Simulation summary

Within rev-vdW-DF2, the reaction PtO* → Pt* + O* on Pt(111) (remark: the barrier may be far too high, as the path may not begin at the reactant's lowest pose) is found to have a Pt-O bond length in the transition state (breaking bond) of 2.29 Å, a ν$_{imag}$ of the transition state (magnitude, slab frozen) of 159 cm⁻¹, a net Bader charge of the adsorbate at the transition state of -0.55 e and a ΔE$_{ZPE}$‡ for the forward reaction of -0.02 eV.
the reaction Pt(acac)* + H* → Pt* + Hacac* on Si-terminated PtSi(011) (axes b < a < c) (Hacac: acetylacetone (enol), acac: acetylacetonate) was studied in rev-vdW-DF2 (remark: the barrier may be far too high, as the path may not begin at the reactant's lowest pose), where its Pt-O bond length in the transition state (breaking bond) equals 3.99 Å, its O-H bond length in the transition state (forming bond) equals 1.21 Å, its ν$_{imag}$ of the transition state (magnitude, slab frozen) equals 984 cm⁻¹, its net Bader charge of the adsorbate at the transition state equals -1.35 e and its ΔE$_{ZPE}$‡ for the forward reaction equals -0.08 eV.